Computed values

* As1 Ga1, (Ga_As–Te_As) defect complex, energetically preferred configuration in each charge state: DD-r2SCAN (remark: the spin is unsure) relaxation volume (charge +1, Fermi level at the valence band top) 20.2 Å³, relaxation volume (charge +1, Fermi level at the conduction band bottom) 38.5 Å³, slope of the formation energy with tensile biaxial strain in the (001) plane (charge +1, Fermi level at the valence band top, minimum over orientations) -122 meV/%, slope of the formation energy with tensile biaxial strain in the (001) plane (charge +1, Fermi level at the valence band top, maximum over orientations) -81 meV/%, slope of the formation energy with tensile strain under uniaxial stress along [110] (charge +1, Fermi level at the valence band top, minimum over orientations) -84 meV/%, slope of the formation energy with tensile strain under uniaxial stress along [110] (charge +1, Fermi level at the valence band top, maximum over orientations) 5 meV/%
* θ-Al2O3 (C2/m), interstitial N, in the lowest form on its migration path: hybrid DFT (HSE06) (remark: a rival form or path lies close; not checked against measurements) relaxation volume (charge -3, Fermi level at the valence band top) 16.1 Å³, relaxation volume (charge -3, Fermi level at the conduction band bottom) -5.8 Å³
* Si2 V1 (#180), migration of the fluorine interstitial, at the highest-energy saddle point for 3D diffusion, F coordinated by 2 Si and 1 V: DFT (r2SCAN) (remark: rough, from a coarse k-mesh) relaxation volume 15.5 Å³
* Si, (Pt_Si–S_Si) defect complex, energetically preferred configuration in each charge state: DFT (r2SCAN) (remark: the spin is unsure) relaxation volume (charge 0) -4.4 Å³, slope of the formation energy with tensile biaxial strain in the (001) plane (charge 0) 34 meV/%, slope of the formation energy with tensile strain under uniaxial stress along [110] (charge 0, minimum over orientations) -16 meV/%, slope of the formation energy with tensile strain under uniaxial stress along [110] (charge 0, maximum over orientations) 47 meV/%
* c-BAs, copper at the boron position, lowest-energy configuration for each charge state: DFT (r2SCAN) (remark: not checked against measurements) relaxation volume (charge -2, Fermi level at the valence band top) 11.2 Å³, relaxation volume (charge -2, Fermi level at the conduction band bottom) 13.5 Å³, slope of the formation energy with tensile biaxial strain in the (001) plane (charge -2, Fermi level at the valence band top) -152 meV/%, slope of the formation energy with tensile strain under uniaxial stress along [110] (charge -2, Fermi level at the valence band top) -75 meV/%
* beta-Si₃N₄, (Ge_Si–P_Si) defect complex, energetically preferred configuration in each charge state: DFT (r2SCAN) (remark: not checked against measurements) relaxation volume (charge -1, Fermi level at the valence band top) 6.2 Å³, relaxation volume (charge -1, Fermi level at the conduction band bottom) 3.9 Å³, slope of the formation energy with tensile biaxial strain in the (001) plane (charge -1, Fermi level at the valence band top) -267 meV/%, slope of the formation energy with tensile strain under uniaxial stress along [100] (charge -1, Fermi level at the valence band top, minimum over orientations) -106 meV/%, slope of the formation energy with tensile strain under uniaxial stress along [100] (charge -1, Fermi level at the valence band top, maximum over orientations) -27 meV/%
* Ga1 P1, (Zn_Ga–Va_P) defect complex, energetically preferred configuration in each charge state: DFT (r2SCAN) (remark: not checked against measurements) relaxation volume (charge +2, Fermi level at the valence band top) 17.0 Å³, relaxation volume (charge +2, Fermi level at the conduction band bottom) 10.8 Å³, slope of the formation energy with tensile biaxial strain in the (001) plane (charge +2, Fermi level at the valence band top) -107 meV/%, slope of the formation energy with tensile strain under uniaxial stress along [110] (charge +2, Fermi level at the valence band top, minimum over orientations) -62 meV/%, slope of the formation energy with tensile strain under uniaxial stress along [110] (charge +2, Fermi level at the valence band top, maximum over orientations) -43 meV/%
* Ga1 N1, (B_Ga–Mn_Ga) defect complex, energetically preferred configuration in each charge state: DD-r2SCAN (remark: not checked against measurements) relaxation volume (charge +1, Fermi level at the valence band top) -13.2 Å³, relaxation volume (charge +1, Fermi level at the conduction band bottom) -7.1 Å³, slope of the formation energy with tensile biaxial strain in the (001) plane (charge +1, Fermi level at the valence band top) 189 meV/%, slope of the formation energy with tensile strain under uniaxial stress along [100] (charge +1, Fermi level at the valence band top, minimum over orientations) 17 meV/%, slope of the formation energy with tensile strain under uniaxial stress along [100] (charge +1, Fermi level at the valence band top, maximum over orientations) 97 meV/%
* rutile SnO2 (P42/mnm), F on O's site next to Ga on Sn's site, in its lowest form at each charge: DFT (r2SCAN) (remark: not checked against measurements) relaxation volume (charge 0) -4.2 Å³, slope of the formation energy with tensile biaxial strain in the (001) plane (charge 0) 52 meV/%, slope of the formation energy with tensile strain under uniaxial stress along [100] (charge 0) 10 meV/%
* CuAu-type In₀.₅Ga₀.₅As, S_As center, ordered alloy, lowest-energy configuration for each charge state: hybrid DFT (HSE06) (remark: not checked against measurements) relaxation volume (charge +1, Fermi level at the valence band top) -1.7 Å³, relaxation volume (charge +1, Fermi level at the conduction band bottom) 14.9 Å³, slope of the formation energy with tensile biaxial strain in the (001) plane (charge +1, Fermi level at the valence band top) -28 meV/%, slope of the formation energy with tensile strain under uniaxial stress along [100] of the tetragonal cell (charge +1, Fermi level at the valence band top, minimum over orientations) -19 meV/%, slope of the formation energy with tensile strain under uniaxial stress along [100] of the tetragonal cell (charge +1, Fermi level at the valence band top, maximum over orientations) -8 meV/%
* MgO (Fm-3m), B on Mg's site next to Li on Mg's site, in its lowest form at each charge: HSEsol (remark: not checked against measurements) relaxation volume (charge +1, Fermi level at the valence band top) 1.3 Å³, relaxation volume (charge +1, Fermi level at the conduction band bottom) 11.4 Å³
* cubic Y₂O₃ (#206), (Al_Y–Oᵢ) defect complex, energetically preferred configuration in each charge state: DFT (r2SCAN) (remark: not checked against measurements) relaxation volume (charge +2, Fermi level at the valence band top) -3.7 Å³, relaxation volume (charge +2, Fermi level at the conduction band bottom) 5.0 Å³, slope of the formation energy with tensile biaxial strain in the (001) plane (charge +2, Fermi level at the valence band top, minimum over orientations) -41 meV/%, slope of the formation energy with tensile biaxial strain in the (001) plane (charge +2, Fermi level at the valence band top, maximum over orientations) 171 meV/%, slope of the formation energy with tensile strain under uniaxial stress along [110] (charge +2, Fermi level at the valence band top, minimum over orientations) -39 meV/%, slope of the formation energy with tensile strain under uniaxial stress along [110] (charge +2, Fermi level at the valence band top, maximum over orientations) 96 meV/%